DFT results

Si adatom on the Mo(110) surface with an initial Br areal density of 6.2 nm⁻², supercell area of 1.12 nm² by rev-vdW-DF2 => d$_{min}$(Si–Mo), adsorbate Si to surface Mo 2.48 angstrom
reaction Co(iPr-amd)2* → Co(CH3CH(CH2)NC(CH3)NCH(CH3)CH3)(iPr-amd)* + H* on Al/Co-terminated CoAl(110), iPr-amd: N,N'-diisopropylacetamidinate by r²SCAN+rVV10//rev-vdW-DF2 (remark: this method puts whole depositions too far uphill; the energy of spin polarization is rev-vdW-DF2's; the program warned about an electronic state; may be off by tenths of an eV, from the treatment of spin; may be bound too weakly, as this method favours another spin; the slab's lower magnetic state isn't used) => reaction energy at infinite separation of the adsorbed species -1.19 eV
ordered Hf$_{0.5}$Zr$_{0.5}$O$_2$ (Pc), W substitutional on Hf, N↑ − N↓ equivalent to 1 μB at q = -5 and 0 μB at q = -6 by r2SCAN (remark: one charge is never the lowest (negative U); the same atoms are lower as another defect; an unsure charge correction; one charge would lose its carrier to a band; such energies were too low in their lab check) => Franck-Condon photoionization energy for electron release from charge -6 0.77 eV
amorphous phase of In-Ga-Zn-O with 1:3:2 cation stoichiometry, Ga atom (bonded to 5 O; 3.91 Å from the defect) at an O vacancy (charge 0; the missing O was bonded to 2 In, 1 Ga and 1 Zn; nearest metals In at 1.4 Å, Ga at 1.6 Å, In at 2.5 Å, Zn at 2.6 Å and Ga at 3.7 Å) by r2SCAN (remark: not checked against measurements; a learned potential made the glass; with the core hole its sign may differ) => ΔE$_B$(Ga 1s, initial state) with respect to the pristine-film Ga average -0.67 eV, initial-state contribution to the Ga 1s binding energy shift, referenced to the same atom with no defect present -0.14 eV
gaseous FeO(OH)⁺, quintet, cation of: hydroxooxoiron by ωB97X-D3(BJ) => min. Fe-O distance (centre to ligand) 1.556 angstrom, maximum centre-to-ligand Fe–O distance 1.683 angstrom, θ(O–Fe–O) 109 deg
cubic AlAs, Ge substitutional on As, charge state -1 by r2SCAN => onsite force constant Φ$_{ii}$ of the germanium atom along any direction 12.0 eV/Å²
Heusler YPd$_2$Pb, r²SCAN geometry by r²SCAN + SOC + Boltzmann transport with a constant mean free path (remark: the same calculation in r2SCAN missed its lab check; the lattice has imaginary phonons at 295 K in one or more functionals) => ordinary R$_H$ at 295 K (low-field limit, negative if electron-like) 3.22 ×10⁻¹⁰ m³/C
sandwich of non-crystalline SiO$_2$ between TiN(001) slabs (oxygen content raised by 1.7 atoms per nm²), model's 9 Ti atoms bonded to five N in the electrode in a stack by PBEsol on r²SCAN geometries (remark: atoms' shifts narrowly missed their lab check; one small model of the interface) => average initial-state shift of the titanium 2p binding energy with respect to its mean value inside the electrode 0.09 eV, lowest Ti 2p binding energy shift in the initial-state approximation, relative to the average binding energy in the electrode interior -0.20 eV, maximum Ti 2p initial-state CLS with respect to the average line position in the electrode interior 0.20 eV
4H-SiC (P6$_3$mc), Cl–H complex (Cl$_{\mathrm{C}}$–H$_{\mathrm{i}}$), 4H polytype, charge +1, spin 1/2, on the quasi-cubic site of C, about C1 symmetry, nucleus: C with 4 Si at 1.86 to 1.89 Å, 4.36 Å from the atom with the most spin by HSE06 => principal ¹³C hyperfine coupling constant of smallest magnitude 43.1 MHz, intermediate-magnitude principal value of the ¹³C hyperfine tensor 43.2 MHz, largest-magnitude principal component of the carbon-13 HFC tensor 46.2 MHz, core polarisation term of the ¹³C isotropic HFCC 0.24 MHz
β-Si$_3$N$_4$(0001) surface with 6.0 NH$_2$/nm² and 6.0 NH/nm², reaction N-SiH3* + NH3 → N-SiH2(NH2)* + H2 (co-reactant's ligand exchange; following N-H* + SiH3(NiPr2) → N-SiH3* + HNiPr2; the grafted Si is bonded to one NH of the surface), 1.50 nm² supercell by transition-state theory on HSE06-D3(BJ)//r²SCAN+rVV10 (remark: r2SCAN+rVV10 missed its lab check on barriers) => base-10 logarithm of the per-site rate (s⁻¹, per free site) of barrier crossing from the gas at 1 Torr and 100 °C -15.4, base-10 logarithm of the per-site rate (s⁻¹, per free site) of barrier crossing from the gas at 1 Torr and 200 °C -12.0, base-10 logarithm of the per-site rate (s⁻¹, per free site) of barrier crossing from the gas at 1 Torr and 300 °C -9.8, base-10 logarithm of the per-site rate (s⁻¹, per free site) of barrier crossing from the gas at 1 Torr and 400 °C -8.3, log10 of the rate constant in s⁻¹ from the adsorbed state at 100 °C -9.0, log10 of the rate constant in s⁻¹ from the adsorbed state at 200 °C -5.1
bare Ir(111), I atom (in I2Ti; bonded to Ti, and to Ir of the surface; one of 2 alike) of reacted TiI4 (split into I2Ti (on Ir) and 2 × I (on Ir)), coverage 0.98 per nm² by r²SCAN ΔSCF on r²SCAN+rVV10 geometries (remark: not checked against measurements; other products may be lower) => core-level I 3d5/2 binding-energy shift (relative to I bonded to Ti in gaseous titanium tetraiodide, after adding the adsorbate-free surface's work function) -1.08 eV, initial-state part of the I 3d5/2 shift (relative to I bonded to Ti in gaseous titanium tetraiodide, after adding the adsorbate-free surface's work function) 1.03 eV, final-state (screening) part of the I 3d5/2 shift (relative to I bonded to Ti in gaseous titanium tetraiodide, after adding the adsorbate-free surface's work function) -2.11 eV
CoCl$_2$(10$\bar{1}$4) carrying one additional CoCl$_2$ formula unit, reaction Co* + 2 Cl* + 2 pyridine(g) → CoCl2(py)2(g) (py = pyridine) at the added Co atom (originally bonded to 4 Cl), 1.49 nm² supercell by HSE06-D3(BJ)//r²SCAN+rVV10 (remark: not checked against measurements) => overall reaction energy per atom removed -1.19 eV
the reaction CH* + O* → OH* + C* on Ru(10-11) by r²SCAN+rVV10//rev-vdW-DF2 (remark: the same calculation in rev-vdW-DF2 missed its lab check) => barrier height from the separately adsorbed reactants 1.95 eV
surface dissociation step HN(CH$_3$)$_2$* + * → N(CH$_3$)$_2$* + H* on Ni/Si-terminated NiSi(111) by optB88-vdW//rev-vdW-DF2 (remark: not checked against measurements) => reaction energy at infinite separation of the adsorbed species -0.38 eV
Cr(110)/w-AlN(0001)/Cr(110) capacitor in short circuit, 8 cation planes thick, bcc Cr strained to fit the film, abrupt single-domain model, planes counted from the interface that the polarization points away from by r²SCAN+rVV10 (remark: not checked against measurements) => out-of-plane polar cation–anion displacement δ$_z$ in cation plane 1 0.60 angstrom, out-of-plane polar cation–anion displacement δ$_z$ in cation plane 2 0.60 angstrom, out-of-plane polar cation–anion displacement δ$_z$ in cation plane 3 0.60 angstrom, out-of-plane polar cation–anion displacement δ$_z$ in cation plane 4 0.60 angstrom, out-of-plane polar cation–anion displacement δ$_z$ in cation plane 5 0.60 angstrom, out-of-plane polar cation–anion displacement δ$_z$ in cation plane 6 0.60 angstrom
*SiBrCH3 → *SiCH3 + *Br on C54-TiSi2(111) (Si-terminated) by harmonic transition-state theory on rev-vdW-DF2 (remark: this method missed its lab check on barriers) => log10 of the forward rate constant in s⁻¹ at 200 °C 9.0, log10 of the forward rate constant in s⁻¹ at 300 °C 9.7, log10 of the forward rate constant in s⁻¹ at 400 °C 10.2, log10 of the site-normalized backward rate constant in s⁻¹ at unit coverages, 300 °C 9.2